DFT results

Sb-doped orthorhombic Pbcn Hf<sub>0.5</sub>Zr<sub>0.5</sub>O<sub>2</sub> with 6.25% of cation sites doped and charge-compensating O vacancies on 1.56% of O sites, stress-free, one quasi-random Hf15Zr15Sb2O63 cell by r²SCAN+rVV10 -> average Bader charge of Sb 2.05 e, average Bader charge of Hf 2.73 e, average Bader charge of Zr 2.69 e, average Bader charge of O -1.36 e